Calculated properties

Q: What does r2SCAN+rVV10 give for one Ne atom in amorphous MgAl2O4 (at one cell's lowest site, centred 2.65 Å from the nearest atom of the undisturbed glass, closest contact Ne to O 2.70 Å, at rest) (remark: a learned potential made the glass)?
A: The maximum guest harmonic frequency in the frozen-host approximation is 170 cm⁻¹, the 2nd highest harmonic frequency from the guest-only partial Hessian is 120 cm⁻¹ and the 3rd highest harmonic vibrational wavenumber of the guest in the rigid glass is 100 cm⁻¹.

Task: estimate the r2SCAN+rVV10 result for non-polar orthorhombic (Pbcn) HfO2 with La on 6.25% of the cation sites and compensating vacancies on 1.56% of the O sites (clamped to the polar phase's (001) plane at -2% biaxial strain, in its own lowest orientation, one quasi-random Hf30La2O63 cell).
Answer: mean q$_B$(La) 2.15 e, mean q$_B$(Hf) 2.73 e and mean q$_B$(O) -1.37 e

Q: What does rev-vdW-DF2 give for N$_2$H$_4$* → NH$_2$NH* + H* on Mo(321) already carrying 2.7 × 10¹⁴ CH$_2$CHCH$_2$/cm² (1.11 nm² cell) (remark: not checked against measurements; the layer rearranges into a higher form than its reference, and a lower one may exist)?
A: The reaction energy for separately adsorbed reactants and products is -0.98 eV.

Q: What does HSE give for a lanthanum-on-hafnium substitution adjacent to lithium at an interstitial site in monoclinic hafnium dioxide (in its lowest form at each charge) (remark: not checked against measurements)?
A: The ΔE$_f$ (q = 0) at a hydrostatic volume change ΔV/V$_0$ = -1.5% is 348 meV, the ΔE$_f$ (q = 0) at a hydrostatic volume change ΔV/V$_0$ = +1.5% is -366 meV, the strain-induced shift in formation energy under -2% in-plane biaxial strain on (001), charge state q = 0 is 509 meV, the strain-induced shift in formation energy under +2% in-plane biaxial strain on (001), charge state q = 0 is -562 meV, the change in defect formation energy at -1% strain under uniaxial stress along [100], charge state 0 is 121 meV and the change in defect formation energy at +1% strain under uniaxial stress along [100], charge state 0 is -128 meV.

Task: estimate the r2SCAN with HSE06 band edges result for a molybdenum-on-gallium substitution in Ga$_3$AlP$_4$ (gallium aluminum phosphide) in P$\bar{4}$3m (an ordered alloy).
Answer: 0–0 transition energy for electron capture starting from charge state +1 1.20 eV, lattice relaxation energy for electron capture by the +1 charge state 0.11 eV and 300 K emission peak width (FWHM) for capture of a CBM electron by the +1 charge state 0.18 eV

Q: What does HSE give for Ga on Al's site next to Ge on Al's site in wurtzite AlN in P63mc (charge 0, spin 1/2, about Cs symmetry, nucleus: Al with 4 N at 1.86 to 1.90 Å, 3.16 Å from the atom with the most spin, mean of 2 alike) (remark: this charge is never the stable one)?
A: The ²⁷Al quadrupolar coupling constant is 2.05 MHz, the electric field gradient asymmetry parameter is 0.57, the local spin population from Voronoi analysis is 0.010 electrons, the s-projected spin magnetization within the atom's PAW sphere is 0.001 electrons, the local p-channel spin population (PAW-sphere projection) is 0.002 electrons and the d-orbital spin population in the atom's PAW sphere is 0.002 electrons.

Q: What does HSE give for an osmium-on-aluminum substitution in α-aluminium oxide (charge 0, spin 1/2, about C3 symmetry, nucleus: Al with 6 O at 1.85 to 1.97 Å, 2.81 Å from the atom with the most spin, mean of 3 alike) (remark: the isotropic part lacks core polarization)?
A: The ²⁷Al principal hyperfine constant A$_{ii}$ (smallest in magnitude) is 4.13 MHz, the intermediate-magnitude principal component of A(²⁷Al) is 4.27 MHz and the ²⁷Al principal hyperfine constant A$_{ii}$ (largest in magnitude) is 6.29 MHz.

Q: What does B3LYP-D4/C-PCM give for the first transition state in the aqueous cleavage of the Si-O bond of Si-OH at a corner of the cube Si8O12, whose other corners bear H (a cluster model of SiO2) by F⁻ (3 further explicit waters, etchant at 1 mol/L, associative path; at this point: Si-F forms)?
A: The r(Si–O_leaving) is 1.640 Å, the magnitude of the unstable-mode frequency is 178 cm⁻¹, the length of the partially formed Si-F bond is 2.241 Å and the ∠(incoming group···central atom–leaving group) is 77 degrees.

Task: estimate the GGA-PBEsol result for a single Sb adatom at an A step (with a square microfacet) of Rh(111) (remark: the same calculation in r2SCAN+rVV10 missed its lab check on barriers).
Answer: hop barrier on the terrace at the top of the step 0.214 eV, barrier to adatom hopping along the ascending step edge, on the lower terrace side 0.564 eV, activation energy for hopping down over the step edge, starting at the upper edge 0.579 eV, E$_{ES}$ (hopping), descent saddle relative to terrace saddle 0.456 eV, E$_{ex}$ for descent of the step (from the upper edge) 0.676 eV and ES barrier for descent by exchange, E$_{saddle}$(step) − E$_{saddle}$(terrace) 0.553 eV

Task: estimate the DD-PBE0 on HSE06 geometries result for an aluminum-on-germanium substitution adjacent to a hafnium-on-germanium substitution in alpha-quartz germanium oxide (charge 0, spin 1/2, about C1 symmetry, nucleus: Hf with 4 O at 1.91 to 2.03 Å, part of the defect, 2.03 Å from the atom with the most spin) (remark: HSE06, which gave the structure, may spread the hole too far; the isotropic part lacks core polarization).
Answer: isotropic hyperfine coupling constant of ¹⁷⁷Hf -25.6 MHz and ¹⁷⁷Hf dipolar HFC A$_{dip}$ (A∥ = A$_{iso}$ + 2A_dip) 4.47 MHz

Q: What does HSE06 on r2SCAN geometries give for an O atom (bonded to 2 In, 1 Ga and 1 Zn; 3.68 Å from the defect) at an O vacancy with one H 2.5 Å away (charge -1; as H on metal; the missing O was bonded to 3 In and 1 Zn; the metals nearest to the vacant site are In at 1.6 Å, In at 1.8 Å, Zn at 2.7 Å, In at 2.7 Å and In at 3.3 Å) in non-crystalline In–Ga–Zn oxide with [In]:[Ga]:[Zn] = 5:1:3 (remark: such values missed their lab check; a learned potential made the glass; metals trap two of the electrons, and in HSE06 such forms are almost never as stable as charge +1)?
A: The C_Q(¹⁷O) is 1.71 MHz.

Task: estimate the r2SCAN+rVV10 result for the band of the Si-O stretch of O bonded to Mo and Si (mixed with the Si-O stretch of OH bonded to Si; 2 modes per cell) at the reacting site after the step O-H* + (O)2MoCl3* → (O)3MoCl2* + HCl (earlier: MoCl5 binds at O-H and loses Cl as HCl, then the grafted group loses Cl as HCl to another O-H) on a-SiO$_2$ with 4.1 surface OH sites per nm² (1.5 nm² cell) (remark: such values missed their lab check in r2SCAN+rVV10; one small patch, and a learned potential made the glass; the product may have lower forms).
Answer: min. harmonic freq. in the band 941 cm⁻¹ and harmonic vibrational frequency of the band's highest mode 950 cm⁻¹

Q: What does HSE06-D3(BJ)//r2SCAN+rVV10 give for the reaction N-H* + Al(iBu)3 → N-Al(iBu)2* + isobutane (first ligand exchange) on β-Si$_3$N$_4$(0001) surface with 6.0 NH$_2$/nm² and 6.0 NH/nm² (1.50 nm² cell) (remark: not checked against measurements)?
A: The reactant adsorption energy (negative if bound) is -1.87 eV, the overall reaction energy ΔE (isolated reactants → isolated products) is -1.60 eV, the net energy change from isolated reactants to isolated products at the most favorable site examined is -1.89 eV, the ΔE (separated reactants → adsorbed products, before desorption) is -1.96 eV and the volatile by-product desorption energy is 0.36 eV.

Task: estimate the r2SCAN ΔSCF on r2SCAN+rVV10 geometries result for a surface Ga atom (bonded to 3 As, and to O of the adsorbate; 0.5 Å below the adsorbate-free surface's top heavy atom) beside intact adsorbed hexafluoroacetylacetone (enol) on bare In0.5Ga0.5As(110) (coverage 0.69 per nm²) (remark: its lab check passed, but had no case like this; the alloy is an ordered stand-in; its calibration, in a metal, may not carry over).
Answer: E$_B$(Ga 2p3/2) (adsorbate-free surface E$_{vac}$ = 0, calibrated to one experimental line) 1121.58 eV

Task: estimate the r2SCAN+rVV10 result for Pca21-phase HfO$_2$ doped with 6.25% Y and 6.25% Gd (cation-site basis) and containing 3.12% compensating O vacancies (O-site basis) (stress-free, one quasi-random Hf28Y2Gd2O62 cell, uniform polarization reversal through the tetragonal structure) (remark: this method missed its lab check; real films switch at far lower fields).
Answer: ideal coercive field from the steepest point of the switching energy profile, forward 9.5 MV/cm and intrinsic coercive field from max. dE/dP along the path, backward switching 2.8 MV/cm

Q: What does ωB97M-V/SMD//B3LYP-D4 with 12 explicit outer waters give for [Mn(H$_2$PO$_4$)$_2$(H$_2$O)$_4$] (solvent: water) (octahedral, sextet, ligand bound by 2 phosphoryl O, protonated at phosphoryl O ×4; ligand, in any protonation state: phosphate)?
A: The Σq_IAO(outer H2O) is 0.24 e.

Task: estimate the r²SCAN result for a substrate-free layer, 0.43 nm thick, parallel to the (10$\bar{1}$0) plane of Cu$_2$Al$_3$ intermetallic in P$\bar{3}$m1 (4 atomic layers, both faces Al-terminated).
Answer: g(E$_F$), electronic density of states per atom at the Fermi level 0.370 states/(eV atom)

Q: What does r2SCAN with half a core hole give for an O atom (neighbours Zn at 2.05 Å (which has 5 O), Zn at 2.08 Å (4 O), Zn at 2.09 Å (4 O), Zn at 2.11 Å (5 O), Zn at 2.36 Å (6 O)) in amorphous ternary oxide containing indium and zinc in a mole ratio of 1 to 2 (defect-free, quenched sample 3, 1 eV broadening, energy scale calibrated to ZnO's measured peak) (remark: such values missed their lab check; a learned potential made the glass)?
A: The O K-edge onset energy (σ = 0.25 Mb) is 531.65 eV, the centroid energy of the O K-edge absorption spectrum between 528 and 548 eV is 538.39 eV, the O K-edge XAS peak position (1st of 3 peaks) is 534.0 eV, the O K-edge photoabsorption peak location (no. 2 of 3) is 539.8 eV and the O K-edge photoabsorption peak location (no. 3 of 3) is 546.1 eV.

Task: estimate the HSE06 on r2SCAN geometries result for a Zn atom (bonded to 4 O; to 5 O without the defect; 2.37 Å from the defect) at an O vacancy (charge +2; the missing O was bonded to 1 In and 3 Zn; nearest metals Zn at 2.4 Å, Zn at 2.5 Å, Zn at 2.7 Å, Zn at 3.1 Å and In at 3.1 Å) in amorphous ternary oxide containing indium and zinc in a mole ratio of 1 to 5 (remark: such values missed their lab check; a learned potential made the glass; includes a lasting rearrangement of the glass).
Answer: electric quadrupole interaction constant C_Q(⁶⁷Zn) 20.9 MHz

Task: estimate the r²SCAN result for an O atom (bonded to 1 In and 2 Ga; 3.64 Å from the defect) at interstitial H (charge -1; as a hydroxyl; nearest metals Ga at 2.4 Å, Ga at 2.4 Å, In at 3.0 Å, In at 3.0 Å and Zn at 3.3 Å) in non-crystalline In–Ga–Zn oxide with [In]:[Ga]:[Zn] = 3:1:1 (remark: not checked against measurements; a learned potential made the glass; metals trap two of the electrons, and in HSE06 such forms are almost never as stable as charge +1; includes a lasting rearrangement of the glass; without the cell's charged background, about 0.2 eV higher per unit of positive charge; with the core hole its sign may differ).
Answer: initial-state oxygen 1s core-electron binding energy minus its mean value in the film without defects 0.13 eV and initial-state chemical shift of the O 1s XPS binding energy from the same atom's defect-free value -0.07 eV

Task: estimate the HSE06 ΔSCF on r2SCAN+rVV10 geometries result for an N atom (bonded to 3 Si, and to Si of the surface) of intact adsorbed trisilylamine on bare Si0.5Ge0.5(100), with buckled dimers (p(2×2)) (coverage 0.82 per nm²) (remark: its lab check passed, but had no case like this; one random arrangement of the alloy; at best metastable, as a reacted form is lower).
Answer: E$_B$(N 1s) (adsorbate-free surface E$_{vac}$ = 0, calibrated to one experimental line) 404.14 eV

Q: What does HSE06//r2SCAN+rVV10 give for a single Al adatom on monolayer h-BN under 1.5% of biaxial tension (remark: the same calculation in r2SCAN+rVV10 missed its lab check on barriers)?
A: The lowest hopping diffusion barrier is 0.015 eV.

Q: What does transition-state theory with Eckart tunneling on ωB97M-V//ωB97X-D3(BJ) give for the gas-phase protolysis TaH3Cp2 + PH3 → TaH2(PH2)Cp2 + H2 (remark: this method missed its lab check on rates)?
A: The log10 k at 100 °C (high-pressure limit, k in cm³ molecule⁻¹ s⁻¹) is -38.2, the log10 k at 200 °C (high-pressure limit, k in cm³ molecule⁻¹ s⁻¹) is -32.8, the log10 k at 300 °C (high-pressure limit, k in cm³ molecule⁻¹ s⁻¹) is -29.3 and the log10 k at 400 °C (high-pressure limit, k in cm³ molecule⁻¹ s⁻¹) is -26.8.

Task: estimate the LAK on r2SCAN geometries result for InAlP$_2$ (P-4m2) doped with tin to 3.4×10²⁰ cm⁻³ (3.12% of the aluminum sites) (ordered alloy, periodic array of neutral dopants, at the undoped r2SCAN lattice, no spin-orbit coupling) (remark: not checked against measurements).
Answer: conduction valley energy at k = 0.21·Z (from Γ) relative to the CBM in the undoped host 0.137 eV, change in the conduction valley energy at 0.21 of the Γ→Z path relative to the band edge due to doping -0.023 eV, separation of the R conduction valley above the conduction band edge in the pristine host 0.323 eV and Δ(E$_R$ − E$_{CBM}$) of the conduction valley at R on doping 0.010 eV